First-principles data

TiN, neutral N self-interstitial (N(i)), supercell size: 32 atoms | GGA-PBE | average DOS within approximately ±0.4 eV of the Fermi level: 0.404 states/eV per atom
ZrTi2C3 (P-3m1), neutral C vacancy (VC) (next to 3 Ti and 3 Zr), supercell size: 24 atoms | GGA-PBE | average DOS within approximately ±0.4 eV of the Fermi level: 0.249 states/eV per atom
ScTiH4 (R-3m) | TPSS | average DOS within approximately ±0.4 eV of the Fermi level: 0.294 states/eV per atom
ordered Sn0.5Ge0.4Si0.1 (Cm), Ga on the Sn site (GaSn) (site 3 of 5), on 1 of 15 sublattice sites | GGA-PBEsol | average DOS within approximately ±0.4 eV of the Fermi level: 0.110 states/eV per atom